Q: What does r²SCAN give for a Ga atom (bonded to 5 O; to 6 O without the defect; 2.13 Å from the defect) at an O vacancy holding one H (charge +1; as H on metal; the missing O was bonded to 4 Ga; nearest metals Ga at 1.8 Å, Ga at 2.1 Å, Ga at 2.2 Å, Ga at 2.3 Å and Ga at 3.4 Å) in a-Ga2O3 (remark: such values missed their lab check; a learned potential made the glass)?
A: The ⁷¹Ga NMR quadrupolar coupling parameter C_Q is -19.7 MHz and the asymmetry parameter of the nuclear quadrupole interaction is 0.33.

Q: What does r²SCAN with semicore states give for a Ga atom (bonded to 4 O at 1.82 to 1.88 Å) (the lower in coupling of 2 such) in reduced-density amorphous InGaZnO4 (ρ = 4.75 g cm⁻³) (non-defective cell, melt-quench realization 7) (remark: such values missed their lab check; a learned potential made the glass)?
A: The ⁷¹Ga NMR quadrupolar coupling parameter C_Q is -11.3 MHz.

Q: What does r²SCAN with semicore states give for a Ga atom (bonded to 5 O at 1.83 to 2.06 Å) in amorphous oxide of Ga and Zn in the atomic ratio 2:1 (non-defective cell, melt-quench realization 1) (remark: such values missed their lab check; a learned potential made the glass)?
A: The ⁷¹Ga NMR quadrupolar coupling parameter C_Q is -12.1 MHz.

Task: estimate the LAK on r²SCAN geometries result for a Ga atom (bonded to 4 O; 3.83 Å from the defect) at an O vacancy (charge +2; the missing O was bonded to 2 In and 1 Ga; nearest metals Ga at 2.0 Å, In at 2.0 Å, In at 2.9 Å, In at 3.4 Å and Ga at 3.5 Å) in amorphous In-Ga-Zn oxide (In:Ga:Zn = 1:2:1) (remark: such values missed their lab check; a learned potential made the glass; includes a lasting rearrangement of the glass).
Answer: ⁷¹Ga NMR quadrupolar coupling parameter C_Q -12.6 MHz

Task: estimate the LAK on r²SCAN geometries result for a Ga atom (bonded to 4 O; 3.62 Å from the defect) at interstitial H (charge +1; as a hydroxyl; nearest metals Ga at 2.3 Å, Zn at 2.7 Å, In at 2.7 Å, Ga at 2.9 Å and In at 2.9 Å) in amorphous In-Ga-Zn oxide (In:Ga:Zn = 1:3:2) (remark: such values missed their lab check; a learned potential made the glass; the sign means little, as η is near 1).
Answer: ⁷¹Ga NMR quadrupolar coupling parameter C_Q 14.3 MHz

Q: What does r²SCAN give for a Ga atom (bonded to 4 O; to 5 O without the defect; 2.20 Å from the defect) at an O vacancy (charge +2; the missing O was bonded to 4 Ga; nearest metals Ga at 1.9 Å, Ga at 2.1 Å, Ga at 2.2 Å, Ga at 2.4 Å and Ga at 3.6 Å) in amorphous oxide of Ga and Zn in the atomic ratio 5:1 (remark: such values missed their lab check; a learned potential made the glass)?
A: The ⁷¹Ga NMR quadrupolar coupling parameter C_Q is 23.3 MHz and the asymmetry parameter of the nuclear quadrupole interaction is 0.53.

Task: estimate the LAK on r²SCAN geometries result for a Ga atom (bonded to 4 O at 1.80 to 1.86 Å) (the higher in coupling of 2 such) in non-crystalline In–Ga–Zn oxide with [In]:[Ga]:[Zn] = 2:2:1 (non-defective cell, melt-quench realization 2) (remark: such values missed their lab check; a learned potential made the glass).
Answer: ⁷¹Ga NMR quadrupolar coupling parameter C_Q 19.9 MHz

Task: estimate the r²SCAN result for a Ga atom (with a share of the trapped electrons; neighbours O at 1.89, 1.90 and 1.96 Å; nearest metal In at 2.87 Å; 1.43 Å from the defect) at an O vacancy (charge 0; the missing O was bonded to 1 In, 1 Ga and 1 Zn; nearest metals Ga at 1.4 Å, In at 1.8 Å, Zn at 2.0 Å, In at 3.6 Å and In at 3.8 Å) in amorphous In-Ga-Zn oxide (In:Ga:Zn = 2:1:1) (remark: such values missed their lab check; a learned potential made the glass).
Answer: ⁷¹Ga NMR quadrupolar coupling parameter C_Q -15.3 MHz and asymmetry parameter of the nuclear quadrupole interaction 0.81